Computed values

Task: estimate the optB88-vdW//rev-vdW-DF2 result for H loss from cyclo[CCCH2CHCHCHCH2CH]* to the surface, giving cyclo[CCCH2CHCHCCH2CH]* + H*, on Rh(211) (remark: the same calculation in rev-vdW-DF2 missed its lab check).
Answer: activation energy from the adsorbed reactant 1.10 eV